Simulation summary

Formula, Space group, Method, Shear modulus [GPa], Young's modulus [GPa]
magnesium titanium tungsten nitride (MgTiW₃N₆), #182, r2SCAN, 202, 490
cesium tin oxide (Cs₂SnO₃), #63, r2SCAN, 19, 49